First-principles data

crystal; case; theory; remark; log10 of the reactive sticking probability at 300 °C, assuming no blocking by the layer
reaction Rh(EtCp)(cod)* → Rh(cyclo[CH2CH2CHCHCH2CHCHCH])(EtCp)* + H* on Rh(111) precovered with 1.3 (EtCp) per nm²; 1.57 nm² cell, cod: 1,5-cyclooctadiene; harmonic transition-state theory on optB88-vdW//rev-vdW-DF2; "the same calculation in rev-vdW-DF2 missed its lab check on clean surfaces' barriers; any barrier to entering the layer is left out; may be too fast, as any rise to the separated fragments isn't counted"; 0.0